Simulation summary

Formula, Space group, Case, Method, Remark, Result
HfPdCuIn, F-43m, "(110) surface, 6.8 Å film", HSE06, -, work function Φ 4.31 eV
ordered MgSe0.1S0.1Te0.8, C222, -, PBEsol, -, average electron effective mass 0.20 m0
Nb2W2CN3, P3m1, -, AM05, doubtful: it includes the strain energy of another functional's geometry, formation enthalpy -0.72 eV atom⁻¹
monoclinic AlNbO4, -, "Ta_Nb defect, 1 in 6", PBEsol, -, substitution energy E_sub -0.45 eV
barium molybdenum fluoride (BaMo2F8), Immm, "(010) slab, 12.5 Å film", r2SCAN+D3(BJ), not the ground state, net spin moment 0.55 μ_B/atom
titanium zirconium cobalt silicide (TiZrCoSi2), F222, -, r2SCAN, -, vL (polycrystal) 6.514 km/s; polycrystalline shear wave velocity 3.359 km/s; θD from the mean sound velocity 450.4 K
ordered HfS0.5Se1.5, P21/m, "nanosheet, 2 layers", GLLB-SC, doubtful, average electron effective mass 0.42 m0
tantalum vanadium oxide (TaVO5), P4/n, "(100) slab, 13.6 Å film", PBEsol, -, electron affinity χ 5.62 eV
Ti-Cu-Al compound Ti4CuAl3, P3m1, "In_Al defect (next to 9 Al and 3 Cu), 1 in 12", r2SCAN, -, mean density of states in a window of roughly ±0.4 eV centred on EF 0.813 states/eV per atom
V5Pd7, C2/m, -, PBEsol, -, θD from the mean sound velocity 417.6 K
Ti-Ta-Ru-Al compound TiTa2Ru4Al, -, "slab cut parallel to the (110) plane, about 9 Å thick", HISS, -, calculated electronic band gap 0.00 eV
MgCd2HgTe4, I-42m, "neutral Hg-on-Mg antisite, 40-atom cell, from the pure elements", PBEsol, -, formation energy E_f 1.34 eV